At the DFT-r2SCAN level, LaRhTeO6 in P-31c (at 300 K) shows a κ_lat of 8.0 W/(m K), a phonon thermal conductivity of the isotopically pure crystal of 8.0 W/(m K), a κ_L at 100 nm grain size of 5.7 W/(m K), a lattice component of thermal diffusivity of 3.5 mm²/s, an isochoric heat capacity Cv of 2.27 MJ/(m³ K) and a heat-capacity-weighted mean anharmonic linewidth relative to frequency (%) of 0.91. According to DFT-r2SCAN, wurtzite SiC (at a temperature of 600 K) has a κ_lat of 170 W/(m K), a phonon thermal conductivity of the isotopically pure crystal of 180 W/(m K), a κ_L at 100 nm grain size of 70 W/(m K), a lattice component of thermal diffusivity of 50 mm²/s, an isochoric heat capacity Cv of 3.33 MJ/(m³ K) and a heat-capacity-weighted mean anharmonic linewidth relative to frequency (%) of 0.35. According to DFT-r2SCAN, Tb2OS2 in P2_1/c, no. 14 (at a temperature of 600 K) has a lattice thermal conductivity along the a axis of 1.8 W/(m K), a lattice thermal conductivity along the b axis of 2.2 W/(m K) and a κ_ph ∥ c of 1.9 W/(m K). At the DFT-r2SCAN level, CuAl2Cr3Se8 in R3m, no. 160 (at a temperature of 600 K) shows a κ_lat of 4.1 W/(m K), a phonon thermal conductivity of the isotopically pure crystal of 4.1 W/(m K), a κ_L at 100 nm grain size of 2.5 W/(m K), a lattice component of thermal diffusivity of 2.1 mm²/s, an isochoric heat capacity Cv of 1.97 MJ/(m³ K) and a heat-capacity-weighted mean anharmonic linewidth relative to frequency (%) of 2.2. At the r2SCAN+U level, GaSnMoO6 in P4_2nm, no. 102 (at a temperature of 600 K) shows a κ_lat of 6.9 W/(m K), a phonon thermal conductivity of the isotopically pure crystal of 6.9 W/(m K), a κ_L at 100 nm grain size of 5.3 W/(m K), a lattice component of thermal diffusivity of 2.0 mm²/s, an isochoric heat capacity Cv of 3.43 MJ/(m³ K) and a heat-capacity-weighted mean anharmonic linewidth relative to frequency (%) of 3.7. According to r2SCAN+rVV10, BaCd2P2 in P-3m1, no. 164 (at a temperature of 300 K) has a lattice thermal conductivity along the a axis of 6.0 W/(m K), a lattice thermal conductivity along the b axis of 6.0 W/(m K) and a κ_ph ∥ c of 4.7 W/(m K). According to DFT-r2SCAN, Ba2NbN3 in C2/c, no. 15 (at a temperature of 300 K) has a lattice thermal conductivity along the a axis of 2.2 W/(m K), a lattice thermal conductivity along the b axis of 1.6 W/(m K) and a κ_ph ∥ c of 1.7 W/(m K). According to DFT-r2SCAN, In4GeS3 in I4/mmm, no. 139 (at a temperature of 300 K) (remark: metallic, and in good metals electrons carry most of the heat; the lattice part leaves out scattering by electrons, so may be too high) has a lattice thermal conductivity along the a axis of 1.9 W/(m K), a lattice thermal conductivity along the b axis of 1.9 W/(m K) and a κ_ph ∥ c of 1.5 W/(m K). According to DFT-r2SCAN, Sr2ScAlO5 in Cmc2_1, no. 36 (at a temperature of 300 K) has a lattice thermal conductivity along the a axis of 8.7 W/(m K), a lattice thermal conductivity along the b axis of 3.0 W/(m K) and a κ_ph ∥ c of 3.1 W/(m K). According to DFT-r2SCAN, BiCu2O2(AsO4) in Pnma, no. 62 (at a temperature of 600 K) has a κ_lat of 1.6 W/(m K), a phonon thermal conductivity of the isotopically pure crystal of 1.6 W/(m K), a κ_L at 100 nm grain size of 1.5 W/(m K), a lattice component of thermal diffusivity of 0.53 mm²/s, an isochoric heat capacity Cv of 3.09 MJ/(m³ K) and a heat-capacity-weighted mean anharmonic linewidth relative to frequency (%) of 4.4. According to DFT-r2SCAN, AgZnAsS3 in Cc, no. 9 (at a temperature of 300 K) has a lattice thermal conductivity along the a axis of 0.83 W/(m K), a lattice thermal conductivity along the b axis of 0.58 W/(m K) and a κ_ph ∥ c of 0.68 W/(m K). At the r2SCAN+U level, orthorhombic NdMnO3 (at a temperature of 600 K) shows a κ_lat of 3.4 W/(m K), a phonon thermal conductivity of the isotopically pure crystal of 3.4 W/(m K), a κ_L at 100 nm grain size of 2.8 W/(m K), a lattice component of thermal diffusivity of 1.1 mm²/s, an isochoric heat capacity Cv of 3.23 MJ/(m³ K) and a heat-capacity-weighted mean anharmonic linewidth relative to frequency (%) of 4.2. At the r2SCAN+rVV10 level, Sr5As2P6 in C2/m, no. 12 (at a temperature of 600 K) shows a lattice thermal conductivity along the a axis of 1.5 W/(m K), a lattice thermal conductivity along the b axis of 1.6 W/(m K) and a κ_ph ∥ c of 1.6 W/(m K). At the DFT-r2SCAN level, FeGa2S4 in I-42m, no. 121 (at a temperature of 300 K) shows a κ_lat of 16 W/(m K), a phonon thermal conductivity of the isotopically pure crystal of 17 W/(m K), a κ_L at 100 nm grain size of 7.2 W/(m K), a lattice component of thermal diffusivity of 9.3 mm²/s, an isochoric heat capacity Cv of 1.76 MJ/(m³ K) and a heat-capacity-weighted mean anharmonic linewidth relative to frequency (%) of 0.69. At the DFT-r2SCAN level, CuAuSe2S2 in P2_1/m, no. 11 (at a temperature of 300 K) shows a κ_lat of 5.0 W/(m K), a phonon thermal conductivity of the isotopically pure crystal of 5.0 W/(m K), a κ_L at 100 nm grain size of 2.8 W/(m K), a lattice component of thermal diffusivity of 2.8 mm²/s, an isochoric heat capacity Cv of 1.81 MJ/(m³ K) and a heat-capacity-weighted mean anharmonic linewidth relative to frequency (%) of 1.8. At the DFT-r2SCAN level, Y2O2(CN2) in P-3m1 (at 600 K) shows a κ_lat of 4.5 W/(m K), a phonon thermal conductivity of the isotopically pure crystal of 4.5 W/(m K), a κ_L at 100 nm grain size of 3.8 W/(m K), a lattice component of thermal diffusivity of 1.7 mm²/s, an isochoric heat capacity Cv of 2.61 MJ/(m³ K) and a heat-capacity-weighted mean anharmonic linewidth relative to frequency (%) of 6.0.